Computed values

1. intermetallic MnIr₈ [I4/mmm]: hybrid DFT (HSE06) enthalpy of formation -0.08 eV/atom
2. Zr3Ti3Sn2Pb [P-62m]: DFT (LDA) (remark: doubtful: it includes the strain energy of another functional's geometry) enthalpy of formation -0.41 eV/atom
3. Re₄Se₃Te₅ [Cm]: PET-OMAD-S (machine-learned potential) (remark: doubtful: it includes the strain energy of another functional's geometry) enthalpy of formation -0.01 eV/atom
4. intermetallic MgLaYAl [P4̄3m]: vdW-DF2 enthalpy of formation -0.28 eV/atom